DFT results

[r2SCAN+rVV10] N,N'-diisopropylformamidine adsorbed on α-cristobalite SiO2(101) with 4.9 single silanols per nm², adsorbed as the whole molecule, 0.61 per square nanometre (remark: this method missed its lab check): energy of adsorption, negative when adsorption is favorable = -1.22 eV
[HSE06-D3//r2SCAN+rVV10] acetic acid adsorbed on hydroxylated hexagonal La2O3(0001), with 10.0 OH per nm², adsorbed as the whole molecule, 0.83 per square nanometre (remark: not checked against measurements; one of several forms of this termination; the surface is metastable, as it has a lower form; at best metastable, as a reacted form is lower in r2SCAN+rVV10; a bond of the surface opens): energy of adsorption, negative when adsorption is favorable = -0.86 eV
[ωB97M-V//r2SCAN+rVV10] SiMe3(OH) adsorbed on Si(100)-(2×1), with one OH and one H on each dimer, and every OH on the same side of the row, adsorbed as the whole molecule, 0.85 per square nanometre (remark: not checked against measurements): energy of adsorption, negative when adsorption is favorable = -0.83 eV
[RPBE-D3//r2SCAN+rVV10] HCOOH adsorbed on Ge(100)-(2×1), with one H on each dimer atom, coverage 0.78 per nm², intact (remark: not checked against measurements): energy of adsorption, negative when adsorption is favorable = -0.26 eV
[RPBE//rev-vdW-DF2] TaCp(CO)4 adsorbed on Si-terminated TaSi2(10-12) (remark: the same calculation in rev-vdW-DF2 missed its lab check; the surface itself rearranges): Ead (negative = bound) = 1.15 eV, formation energy (reference phases: Ta(s), CH4(g), H2O(g), H2(g)) = 15.15 eV
[optB88-vdW//rev-vdW-DF2] cyclo[CH(SiI3)CHCHCHCH] adsorbed on Si-terminated C54-TiSi2(111) (remark: the same calculation in rev-vdW-DF2 missed its lab check): Ead (negative = bound) = -1.13 eV, formation energy with HI(g), SiH4(g), CH4(g) and H2(g) as reference species = 2.59 eV
[RPBE//rev-vdW-DF2] Mo(PhEt)2 adsorbed on Mo(110) precovered with 9.1 NH per nm², 1.75 nm² cell, PhEt: ethylbenzene (remark: the same calculation in rev-vdW-DF2 missed its lab check on clean surfaces; the program warned about an electronic state): Ead (negative = bound) = 0.51 eV
[r2SCAN+rVV10] SiMe3(OMe) adsorbed on amorphous HfO2 with 6.7 OH per nm², adsorbed as the whole molecule, 0.84 per square nanometre (remark: not checked against measurements; one small patch, and a learned potential made the glass): energy of adsorption, negative when adsorption is favorable = -1.28 eV